| formula | space group | functional | remark | energy of formation [eV per atom] |
|---|---|---|---|---|
| PbMgSSe | Pmm2 | PET-OMAD-S (machine-learned potential) | - | -0.82 |
| SnGe3Si2Sb8 | Pm | PBEsol | - | 0.25 |
| Sn3PbO4 | Cm | rev-vdW-DF2 | - | -1.31 |
| RuRhTi₂ | P4/mmm | PBE | - | -0.72 |
| FeNbO4 | F222 | PBEsol | - | -2.13 |
| HfWO₄ | P4/mmm | AM05 | - | -2.36 |
| PtPdGe2 | P21/m | PBE | doubtful: it includes the strain energy of another functional's geometry | -0.47 |
| IrCu | P6̄m2 | PBE | - | 0.12 |
| AuCu₅Sn₆ | P3̄m1 | r2SCAN | - | -0.02 |
| ordered Mg₀.₈Hg₀.₂Te | Imm2 | PBE | - | -0.73 |
| Zr3Ta3Mo2Si4 | Amm2 | revPBE | doubtful: it includes the strain energy of another functional's geometry | -0.52 |
| Ti₃NbCo₈ | R3m | revPBE | doubtful: it includes the strain energy of another functional's geometry | -0.21 |
| YNbO4 | P2/c | PBEsol | doubtful: it includes the strain energy of another functional's geometry | -3.27 |
| MgCdHg2S4 | Pmm2 | PBE | - | -0.61 |
| W₂Pt | Fm3̄m | PBEsol | - | 0.93 |
| ThPtPb | P6̄2m | r²SCAN+rVV10 | - | -0.85 |
| MoP | P6₃/mmc | LDA | doubtful: it includes the strain energy of another functional's geometry | -0.76 |
| WTaS2Se2 | Pm | r²SCAN+D3(BJ) | - | -0.93 |
| Hf₂N₂O | Cmc2₁ | WC | doubtful: it includes the strain energy of another functional's geometry | -1.99 |
| HoFe4C4 | P42/nmc | PBE | - | 0.12 |
| YScGa₄N₆ | Cm | PET-OMAD-S (machine-learned potential) | - | -0.94 |
| CaOsO₂S | P4/mmm | SCAN | doubtful: it includes the strain energy of another functional's geometry | -1.32 |
| HfTa2C3 | Cmcm | LDA | doubtful: it includes the strain energy of another functional's geometry | -0.82 |
| TbNiCu₅ | Pnma | PBE | - | -0.16 |
| TiTaAl₂ | Cmmm | MACE-MPA-0 (machine-learned potential) | - | -0.33 |
| CrSnS₄ | Cmmm | PBEsol | doubtful: it includes the strain energy of another functional's geometry | -0.33 |
| InCu₇O₄ | P2/m | PBE | doubtful: it includes the strain energy of another functional's geometry | -0.41 |
| Sc₃GaAl₂N₆ | Amm2 | PBEsol | - | -1.45 |
| MnVP₂O₈ | P2₁/m | PBE+U | - | -2.57 |
| Mn₂NiAu | P4/mmm | LDA | - | 0.28 |
| In4P2NSb | Cm | PET-MAD-S 1.6 (machine-learned potential) | - | -0.15 |
| Pd₂Ir₂GeSi | P6̄m2 | r2SCAN | - | -0.15 |